Computed values

The (110) surface of Ni2ZnSi (P4/mmm) (no spin) was studied in DFT-r2SCAN, where its γ_surf equals 1.5 J m-2.
monoclinic Ba4TiBi4 (C2/c, monoclinic) was studied in DFT-HSE06, where its theoretical min. direct gap equals 1.16 eV and its theoretical Eg^SOC equals 0.79 eV.
Within DFT-HSE06, monoclinic ordered In0.8Ga0.2As (C2, monoclinic) is found to have a magnetic moment per atom of 0.0 μB/atom.
Within DFT-r2SCAN, the cubic Ni2GaO4 (100) surface (Fd-3m, cubic) is found to have a non-dissociative H2 adsorption energy with the r2SCAN functional of -0.11 eV.